DFT results

Cu on Si's site in diamond cubic Si (space group Fd-3m) (charge +1, spin 1, about C3v symmetry, nucleus: Si with 3 Si at 2.34 to 2.38 Å and 1 Cu at 2.35 Å, 2.35 Å from the atom with the most spin, mean of 3 alike) was studied in r²SCAN on HSE06 geometries (remark: the ground state is unsure), where its net spin on the atom (in its Voronoi cell) equals 0.216 electrons.